PBEsol on HSE06 geometries run on monoclinic HfO2, substitutional Lu on the Hf site complexed with an O vacancy, charge 0, spin 1/2, on the O site with 3 Hf at a mean 2.08 Å, about C1 symmetry, nucleus: Lu with 6 O at 2.13 to 2.27 Å, part of the defect, 4.05 Å from the atom with the most spin (remark: the isotropic part lacks core polarization) finished: ¹⁷⁵Lu isotropic hyperfine coupling constant A_iso = 327 MHz, anisotropic ¹⁷⁵Lu hyperfine constant b (A∥ = a + 2b) = 23.6 MHz